formula, space group, system, functional, CBM depth below vacuum [eV]
Cu3Sr2O4Br2, I4/mmm, "(112) slab, terminated by Cu2O2 over Sr, from the bulk band edges", r²SCAN, 4.35
Sr2SiS4, P21/m, "(001) slab, terminated by Sr over S, from the bulk band edges", HSE, 0.91
BaSr2GaO4F, I4/mcm, "(101) surface, ending in half a plane of O2F over Sr, from the bulk band edges", HSE, 0.53
ScAl2F9, P-3m1, "(0001) surface, ending in half a plane of F over Al, from the bulk band edges", r²SCAN, 4.24
inverse spinel CuGa2O4, Imma, "(100) surface, ending in half a plane of CuO2 over Ga2O2, from the bulk band edges", r²SCAN, 5.00
InSb2S4Cl, C2/m, "(20-1) slab, terminated by half a plane of S over Sb2Cl, from the bulk band edges", r2SCAN+rVV10, 4.09
ZnNiP4O12, C2/c, "(11-1) surface, ending in O (out of PO) over P, O, O (out of ZnO), half a plane of O and 2 O, from the bulk band edges", HSE, 4.22
La2O2Te, I4/mmm, "(001) slab, terminated by half a plane of Te over La, from the bulk band edges", HSE, 3.60
MgPSe2S, C2/m, "(001) slab, terminated by 2 Se over S, from the bulk band edges", r2SCAN+rVV10, 3.80
Ta2MnCa2O8, C2/c, "(001) slab, terminated by half a plane of O over 2 O, O, Ca2MnTa2, O, 2 O, 2 O and 2 O, from the bulk band edges", r2SCAN+U, 2.44
BeCd4Te5, I-4, "(210) slab, terminated by Te over Cd4BeTe3, from the bulk band edges", r2SCAN+rVV10, 3.93
BaVO6As, P21/c, "(001) slab, terminated by O over BaV, from the bulk band edges", r²SCAN, 4.49
andalusite (Al2SiO5), -, "(010) slab, terminated by AlO2 (out of AlO4) over half a plane of Si, 2 O (out of AlO4) and O, from the bulk band edges", r²SCAN, 1.70
Ba4P2O, Cmce, "(001) slab, terminated by half a plane of Ba over Ba, from the bulk band edges", r2SCAN+rVV10, 0.82
GaScSr2Te5, Cmc21, "(010) slab, terminated by half a plane of Te over Te, from the bulk band edges", r2SCAN+rVV10, 4.64
Bi6SiTe10, R-3m, "(0001) slab, terminated by Te over Bi, Te, Bi, Te, Te, Bi, Te and Si, from the bulk band edges", HSE, 4.29
CuAu-ordered Ga2AsP, P-4m2, "(100) surface, ending in GaAs over GaP, from the bulk band edges", HSE, 3.57
RuInBa2O6, P-3m1, "(10-10) slab, terminated by BaO (out of Ba2InRuO) over 2 O, BaInRu (out of Ba2InRuO) and O, from the bulk band edges", HSE, 2.15
BaSeO3, P21/m, "(11-1) surface, ending in O over SeO, from the bulk band edges", HSE, 1.33
ZrAsO4F, C2/m, "(010) slab, terminated by O over ZrAsO2F, from the bulk band edges", HSE, 3.59
BaNb2O11P2, R-3c, "(01-114) slab, terminated by O over half a plane of O and O, from the bulk band edges", HSE, 4.93
BeCd4Se5, I-4, "(210) slab, terminated by Se over Cd4BeSe3, from the bulk band edges", HSE, 4.34
ZnTa2O6, Imm2, "(100) surface, ending in 2 O over ZnTa2O2, from the bulk band edges", r²SCAN, 3.89
C12H36AgBiI12N4, P-1, "(001) surface, ending in I over I and H, from the bulk band edges", HSE, 3.24